First-principles data

Task: estimate the r2SCAN+U+rVV10 result for C2H18CoN2O12S2 [#2].
Answer: energy of formation -0.97 eV per atom

Task: estimate the DFT (r2SCAN) result for Co2RhIr [#99].
Answer: energy of formation 0.05 eV per atom